- α-cristobalite SiO2(101) with a single-silanol density of 4.9 nm⁻², band of the O-H stretch of weakly hydrogen-bonded OH bonded to Si (the lower in wavenumber of 2 such; one mode per cell) at the reacting site before the step O-SiMe3* + AlMe3 → O-AlMe2* + SiMe4 (earlier: SiMe3(NMe2) binds at O-H and loses NMe2 as HNMe2), supercell cross-section 1.6 nm²: PBEsol mean length of the stretching bonds 0.984 Å